Computed values

Crystal; Symmetry; System; Theory; Cell volume per atom [A^3/atom]
La2Ir3NiP4; P-4m2; -; DFT (r2SCAN); 16.9
Au-Al compound AuAl; #11; -; DFT (r2SCAN); 17.1
barium antimonide BaSb₂; #11; -; PET-OMat-S (machine-learned potential); 36.4
W-Sn compound W₃Sn; #223; -; AM05; 16.3
Re₂S₂TeSe; #44; 1 + 1 superlattice; PET-MAD-S 1.6 (machine-learned potential); 20.1
Yb-Pd-Pt-Pb compound YbPdPtPb; #123; 1 + 1 superlattice; MACE-MPA-0 (machine-learned potential); 20.4
MnFeCo2Ge2; Pmc21; 1 + 1 superlattice; DFT (r2SCAN); 12.6
Ti-Ag-Pt compound Ti₃Ag₃Pt₂; #166; 2 + 2 superlattice; EAM (force field); 16.5
Li₂LaYCu₄P₄; #164; 1 + 1 superlattice; PET-MAD-S 1.6 (machine-learned potential); 15.6
Ba-Ni-Pd-Ga compound BaNiPdGa; #10; 1 + 1 superlattice; SevenNet-0 (machine-learned potential); 23.2
Fe2Co2Ni3Pd3; Pc; 2 + 2 superlattice; EAM (force field); 12.5
CsRbBr₂Cl₄; #166; 2 + 2 superlattice; DFT (r2SCAN); 32.1
lanthanum nickel tin germanide LaNiSnGe; #63; -; DFT (r2SCAN); 21.5
B2 MoW; -; 1 + 1 superlattice; DFT (r2SCAN); 15.8
Sn₂Ge₂SSe₃; #6; 4 + 4 superlattice; r2SCAN+rVV10; 24.9
cesium barium antimonide CsBaSb; #129; -; DFT (r2SCAN); 53.3